First-principles data

A C atom (bonded to 4 C; C-C 1.52 to 1.55 Å) of intact adsorbed 2,2,6,6-tetramethyl-3,5-heptanedione (enol) on clean Ru(0001) (surface coverage 0.63 nm⁻²) was studied in PBEsol ΔSCF on r²SCAN+rVV10 geometries (remark: its lab check passed, but had no case like this), where its BE(C 1s) relative to the Fermi edge with single-line experimental calibration equals 284.95 eV.

Cleavage along a (111) plane doped with Fe at Co sites in cobalt disilicide (CoSi₂) in No. 225 (fluorite-type structure, 2.05 Fe per nm² (1 per 4 primitive surface cells), charge-neutral cell, cleaved between atomic planes 1.53 Å apart, Si-terminated on both sides) was studied in r²SCAN, where its rigid decohesion energy at an opening of 0.25 Å equals 0.411 J/m², its rigid decohesion energy at an opening of 0.45 Å equals 1.005 J/m², its rigid decohesion energy at an opening of 0.65 Å equals 1.585 J/m², its rigid decohesion energy at an opening of 0.9 Å equals 2.189 J/m², its rigid decohesion energy at an opening of 1.4 Å equals 2.923 J/m² and its rigid decohesion energy at an opening of 2.2 Å equals 3.252 J/m².